Computed values

amorphous SiO2 surface with an OH density of 4.1 nm⁻², methanesulfonic acid adsorbed, 1.45 nm² supercell
functional: transition-state theory on ωB97M-V//r2SCAN+rVV10
remark: not checked against measurements; one patch of a glass that a learned potential made; the slab has a lower form
Ea(molecular desorption, 250 °C) in the Arrhenius rate law: 1.17 eV
lg(k_des/s⁻¹), molecular desorption, T = 150 °C: 4.3
lg(k_des/s⁻¹), molecular desorption, T = 250 °C: 7.0
lg(k_des/s⁻¹), molecular desorption, T = 350 °C: 8.8
lg(k_des/s⁻¹), molecular desorption, T = 450 °C: 10.0

Cu at the Σ5 symmetric tilt grain boundary on the (210) plane with [001] tilt axis in fcc Ir, solute at the most compressed Ir site of the GB, 1 atom per 0.83 nm²
functional: r2SCAN meta-GGA
remark: this method missed its lab check
impurity segregation energy with respect to the substitutional position in bulk Ir (negative = attractive): -0.20 eV

H-covered Si(110) surface, apart from the reacting sites, reaction InCl3(g) → InCl2* + Cl* (dissociative adsorption) at two bonded surface atoms (bare Si and bare Si), 1.25 nm² surface cell
functional: r2SCAN+rVV10
remark: not checked against measurements
energy of reaction, from isolated reactants to product: -3.09 eV

HF attack on SiH3-H with Si–H cleavage in water, associative pathway, 3 additional explicit waters, etchant concentration 1 mol/L
functional: ωB97M-V/C-PCM//B3LYP-D4
remark: this method missed its lab check; in ωB97M-V/SMD it lies below a neighboring minimum, so is no barrier from that side
Gibbs free energy of the first transition state (Si-F bond formation and 2 H transfers) relative to the separated reactants at 25 °C: 92.5 kJ/mol
G_rel of the second TS (Si–H bond rupture with H transfer, 25 °C, zero at the isolated reactants): 82.7 kJ/mol

reaction GeH3(SH)(g) + e⁻ → GeH2(SH)⁺(g) + H(g) + 2e⁻
functional: PBE0-D3(BJ)//ωB97X-D3(BJ)
remark: not checked against measurements
thermochemical threshold at 0 K: 10.68 eV

SiH2Cl* dissociation to SiH2* + Cl* over the Ru/Si-terminated CsCl-type RuSi(110) slab
functional: optB88-vdW//rev-vdW-DF2
remark: the same calculation in rev-vdW-DF2 missed its lab check
forward activation barrier from the adsorbed reactant: 0.84 eV

rhodium aluminide (Pm-3m), free-standing wire, 0.49 nm across and running along [110],, 6 atoms/cell, cell formula Al3Rh3, 300 K, I ∥ wire axis
functional: RPBE on rescaled r2SCAN geometries
remark: not checked against measurements
ballistic conductance for a Fermi level shift of -0.2 eV: 2.90 G₀
ballistic conductance for a Fermi level shift of -0.1 eV: 1.35 G₀
ballistic conductance for a Fermi level shift of +0.1 eV: 0.915 G₀
ballistic conductance for a Fermi level shift of +0.2 eV: 2.55 G₀

gas-phase protolytic ligand exchange between NbF5 and (CH3)2NNH2 forming Nb(CH3N(CH3)NH)F4 and HF
functional: PW6B95-D3(BJ)//ωB97X-D3(BJ)
remark: the same calculation in ωB97M-V missed its lab check on transition metals' reaction enthalpies
ΔH_rxn at 298 K: 6.1 kJ/mol

4H-silicon carbide, point defect Pt_C, 4H structure, k site of the C sublattice, defect charge +2, 1e20 defects per cm³, phonon-carrier scattering excluded
functional: HSE06 (partly with r2SCAN force constants) + T-matrix and Boltzmann transport
remark: the same calculation in r2SCAN missed its lab check on dopants that give free carriers; the defect's scattering is probably a little low; from a small supercell, whose images affect the defect strongly
average phonon-defect scattering rate at 2 THz due to force-constant changes only: 0.17 ns⁻¹
average phonon-defect scattering rate at 3 THz due to force-constant changes only: 0.97 ns⁻¹
average phonon-defect scattering rate at 4 THz due to force-constant changes only: 5.9 ns⁻¹
average phonon-defect scattering rate at 6 THz due to force-constant changes only: 46 ns⁻¹
average phonon-defect scattering rate at 8 THz due to force-constant changes only: 150 ns⁻¹
average phonon-defect scattering rate at 12 THz due to force-constant changes only: 140 ns⁻¹

amorphous In-Ga mixed oxide with a molar In-to-Ga ratio of 1:1, O atom (bonded to 3 In and 1 Ga; 3.55 Å from the defect) at interstitial H (charge +1; as a hydroxyl; nearest metals Ga at 2.4 Å, In at 2.7 Å, In at 2.8 Å, Ga at 3.1 Å and Ga at 3.3 Å)
functional: LAK on r2SCAN geometries
remark: such values missed their lab check; a learned potential made the glass
NQCC C_Q for ¹⁷O: -2.31 MHz

C54 TiSi2(001) / 4 atomic planes of hcp Ru(0001) / C54 TiSi2(001) junction, listed from the bottom up, matched at 1:3:1 surface cells, strained by up to 1.4%, close-packed rows parallel, with a the shortest axis and c the longest
functional: LAK + Landauer transport
remark: the same calculation in r2SCAN missed its lab check on sharp joins of pure metals; an idealized interface
Sharvin-corrected specific resistance: 2.16 fΩ m²
average probability of electron reflection: 54.2 %
specific Landauer conductance (per unit area): 0.2508 ×10¹⁵ S/m²

Bi2Te3-type diindium tritelluride, r2SCAN-relaxed structure
functional: r2SCAN+SOC
remark: without dispersion, so weakly bound layers or chains may lie too far apart
a-axis ρ₀λ figure of merit in the constant-mean-free-path approximation: 83.4 ×10⁻¹⁶ Ω m²
product of bulk resistivity and electron mean free path for current along c, with constant mean free path: 35.2 ×10⁻¹⁶ Ω m²
constant-mean-free-path ρλ (harmonic mean over the three principal axes): 57.3 ×10⁻¹⁶ Ω m²

h-BN monolayer, free-standing, with a 21.8° tilt grain boundary of 5- and 7-membered rings with like-atom N-N bonds, and one Ag atom, at the transition state for crossing the sheet
functional: r2SCAN+rVV10
atom height above the monolayer mid-plane: 0.16 Å
Bader charge on the Ag atom: 0.68 e
m_Hirshfeld(Ag): 0.30 Bohr magnetons
net spin magnetization: 1 Bohr magnetons
r_min(Ag–N): 2.00 Å
r_min(Ag–B): 2.14 Å

gaseous RuCl3(OH), name: trichloro(hydroxo)ruthenium
functional: PBE0-D3(BJ)//ωB97X-D3(BJ)
electronic energy of the triplet state with respect to the singlet state: 0.24 eV
electronic energy of the quintet relative to the singlet: 0.18 eV

gas-phase dissociation Ge(CH2Ph)Cl3 → Ge(CH2Ph)Cl2 + Cl
functional: B2GP-PLYP-D3(BJ)//ωB97X-D3(BJ)
remark: not checked against measurements
bond cleavage energy at 0 K: 3.96 eV

organosilicate glass (SiCOH) in porous form (methyl:Si = 2:3, cell formula Si27C18O45H54), reaction Si-CH3 + NH3 → Si-NH2 + CH4 of one molecule with one Si-CH3 bond, minimum over the sampled bonds of this type
functional: PBE0-D3(BJ) on r2SCAN+rVV10 geometries
remark: the same calculation in r2SCAN+rVV10 missed its lab check on reaction energies; the glass is a bond-switching model
E_products − E_reactants (free molecule and empty glass as reactants, byproduct removed to the gas phase): -0.71 eV

gas-phase ligand exchange SiH2I2 + SiH2Cl2 → SiH2ClI + SiH2ClI
functional: ωB97X-D3(BJ)
length of the newly formed Si–Cl bond in the product: 2.04 Å
Mayer bond order of the new Si-Cl bond in the product: 1.18
length of the newly formed Si–I bond in the product: 2.41 Å
Mayer bond order of the new Si-I bond in the product: 1.18
charge on the silicon centre in the product by Hirshfeld partitioning: 0.30 e

transition state of the gas-phase ligand exchange Ir(acac)(CO)2 + Zn(C2H5)2 → Ir(C2H5)(CO)2 + Zn(C2H5)(acac), singlet path; acac: acetylacetonate
functional: ωB97X-D3(BJ)
breaking Ir–O bond length: 2.06 Å
breaking-bond Ir-O MBO: 0.79
breaking Zn–C bond length: 2.07 Å
breaking-bond Zn-C MBO: 0.76
forming Ir–C bond length: 2.60 Å
MBO(Ir···C) for the bond being formed: 0.18

lanthanum- and aluminum-doped Pca2_1 HfO2 with the two dopants on 3.12% and 3.12% of the cation sites respectively and 1.56% of the O sites vacant for charge compensation, unstressed, disorder represented by a single Hf30LaAlO63 quasirandom cell
functional: DFT (PBEsol)
average low-frequency dielectric constant at constant strain: 22.6
ε11^S (static, a = long axis): 20.7
clamped static relative permittivity along b: 23.8
κ along the polar axis c (static, fixed strain): 23.3

layered hexagonal (held flat) AlN with Zn on 12.5% of the cation sites and Zr on 12.5% of the cation sites, stress-free, one quasi-random Al36Zn6Zr6N48 cell
functional: DFT (PBEsol)
remark: not checked against measurements
energy relative to the wurtzite-type (B4) structure: 135.8 meV per formula unit

O(2×2)/Ru(0001) surface with hcp-site O at 1/4 ML coverage, C atom (bonded to 2 H, C and Al; one of 3 alike) of intact adsorbed AlEt3, adsorbate coverage of 0.99 per nm²
functional: RPBE ΔSCF on r2SCAN+rVV10 geometries
remark: its lab check passed, but had no case like this
C 1s core-level binding energy (CLBE, Fermi-level reference, aligned to one measured peak): 282.93 eV

Al2O3 on Al0.25Ga0.75N(0001), O vacancy (charge 0; 3.2 Å into the amorphous Al2O3 from the interface at the N face (000-1) of Al0.25Ga0.75N; nearest its centre are Al at 1.7 Å, Al at 2.2 Å and Al at 2.3 Å) in a stack
functional: PBEsol on HSE06 geometries
remark: atoms' shifts narrowly missed their lab check; one small model of the interface; the glass has partly ordered
defect-induced initial-state Al 2p CLS of a single atom at 1.7 Å from the centre of the defect: -0.34 eV
defect-induced initial-state Al 2p CLS of a single atom at 2.2 Å from the centre of the defect: -0.02 eV
defect-induced initial-state Al 2p CLS of a single atom at 2.3 Å from the centre of the defect: 0.03 eV
defect-induced initial-state O 1s CLS of a single atom at 2.5 Å from the centre of the defect: 0.16 eV
defect-induced initial-state O 1s CLS of a single atom at 2.7 Å from the centre of the defect: 0.02 eV
defect-induced initial-state Al 2p CLS of a single atom at 2.7 Å from the centre of the defect: -0.03 eV

net deposition reaction TaI5 (g) + 13⁄4 SiH2I2 (g) -> TaSi2 (s) + 5⁄4 SiI4 (g) + 13⁄2 HI (g)
functional: CCSD(T) with measured sublimation enthalpies and rev-vdW-DF2's formation energy of the solid
298 K reaction enthalpy: 2.04 eV

the reaction N2H4* → NH2NH* + H* on Rh(111) precovered with 2.0 CH2CHCH2 per nm², 1.01 nm² cell
functional: RPBE//rev-vdW-DF2
remark: any barrier to entering the layer is left out
Ea,app (from the gas-phase reactant): 0.55 eV